* monoclinic HfO2 (P21/c), interstitial N, net spin 1 μB at charge +2 and 0 μB at charge +1: HSE06 hybrid DFT (remark: such energies were too low in their lab check) E_em for electron capture at q = +2 (vertical, if radiative) 1.64 eV, vertical optical transition energy for electron ionization at q = +1 5.52 eV
* low quartz (silicon(IV) oxide), H–Ga complex (Hᵢ–Ga_Si), charge 0, C1 symmetry, atom: the defect's H, with 1 O as neighbours: r2SCAN meta-GGA on-site force constant along the stiffest axis (all other atoms fixed) 43.4 eV/Å², second-largest eigenvalue of the single-atom Hessian (all other atoms frozen) 4.62 eV/Å², minimum principal value of the onsite force-constant tensor Φ_ii (all other atoms clamped) 1.02 eV/Å², harmonic zero-point energy difference (H minus D) 89 meV
* molybdenum (#229), isolated [100] nanowire with a diameter of 0.44 nm, made, 3 atoms in one repeat length: PBEsol on rescaled r2SCAN geometries (remark: this method missed its lab check on elements' work functions; partly reconstructed from the ideal cut) work function Φ 3.77 eV
* reaction HI* + Cl* → HCl* + I* on W(110): rev-vdW-DF2 (remark: this method missed its lab check) activation barrier with respect to the separately adsorbed reactants 0.21 eV
* h-boron nitride (#194), substitutional Rh on the B site (RhB): DD-RSH-CAM emission FWHM at 300 K for hole capture in charge state -1 0.64 eV
* clean TiN(100), reaction Mo(NtBu)2(NMe2)2 → Mo(NtBu)2(NMe2)* + NMe2* (Mo(NtBu)2(NMe2)2 = bis(tert-butylimido)bis(dimethylamido)molybdenum), 1.78 nm² supercell: RPBE//r2SCAN+rVV10 (remark: r2SCAN+rVV10 missed its lab check on barriers) activation barrier from the adsorbed state 1.13 eV, TS energy relative to separated reactants 1.62 eV
* aqueous cleavage of the Si-Si bond of Si(NH2)3-SiH3 (a cluster model of silicon-rich nitride) by HF, explicit solvation by 3 further H2O, 1 mol dm⁻³ etchant, by an associative mechanism: ωB97M-V/SMD//B3LYP-D4 (remark: this method missed its lab check) free energy of the pre-reaction complex with respect to the isolated reactants at 25 °C 5.3 kJ mol⁻¹, Gibbs energy of activation Δ‡G for TS1 measured from the isolated reactants (formation of the Si-O bond, 25 °C) 21.3 kJ mol⁻¹, free-energy difference at 25 °C (first intermediate, an adduct, minus separated reactants) -1.1 kJ mol⁻¹, Gibbs energy ΔG at 25 °C of transition state 2 (2 hydrogen transfers) referenced to infinitely separated reactants 16.8 kJ mol⁻¹, ΔG of the second intermediate vs. separated reactants (adduct, 25 °C) -7.1 kJ mol⁻¹, ΔG‡ of TS3 (step with 2 H transfers) with respect to the separated reactants at 25 °C 4.8 kJ mol⁻¹
* aqueous reaction of HF with Si(OH)₃–N(SiH₃)₂ (a molecular model of silicon nitride) to cleave the Si–N linkage, explicit solvation by 3 further H2O, 1 mol dm⁻³ etchant, by an associative mechanism: PBE0-D3(BJ)/SMD//B3LYP-D4 (remark: this method missed its lab check; ωB97M-V's Si-N barriers are far below those from measured etch rates) free energy of activation ΔG_act (25 °C, max. rise from reactants or any prior minimum) 63.1 kJ mol⁻¹, log10 of the Eyring rate constant per bond (s⁻¹) at 25 °C and 1 M etchant 1.7
* unsaturated bond on a Ga atom bonded to three N atoms, close to the interface of SiO₂ on the polar faces of GaN, 0.7 Å into the GaN from interface 1, the Ga face, (0001), of GaN against SiO2, total charge 0, reaction: Ga• + H2 → Ga-H + H: HISS (remark: one path at one site in one model; the released atom ends up bonded, not free; an end point may not be fully relaxed; not checked against measurements) activation energy of the forward reaction 0.91 eV, activation energy for the reverse reaction, E_a,r 0.47 eV, reaction energy 0.45 eV
* amorphous InGaZnO4, In atom (bonded to 5 O and 1 H; to 6 O without the defect; 2.21 Å from the defect) at an O vacancy holding one H (charge +1; as H on metal; the missing O was bonded to 3 In and 1 Zn; nearest metals In at 2.1 Å, In at 2.3 Å, In at 2.4 Å, Zn at 2.4 Å and Zn at 3.0 Å): LAK on r2SCAN geometries (remark: such values missed their lab check, which had only other elements; a learned potential made the glass) ¹¹⁵In nuclear quadrupole coupling constant (C_Q) 209 MHz
* the gas-phase reaction BMe3(NHMe2) → BMe3 + HNMe2: a collision-limit estimate on ωB97M(2)//PBE0-D3(BJ) (remark: not checked against measurements) log10 of the upper-bound first-order rate constant (s⁻¹) in the high-pressure limit at 200 °C 10.9, log10 of the upper-bound first-order rate constant (s⁻¹) in the high-pressure limit at 300 °C 12.4
* heavily phosphorus-doped InAs (F-43m, 1.1×10²¹ dopant atoms/cm³ on 6.25% of the arsenic sites), periodic doping, neutral charge state, lattice vectors held at pristine r2SCAN+rVV10 values, SOC off: TASK on r2SCAN geometries (remark: not checked against measurements) host-band free-carrier count per dopant 0.00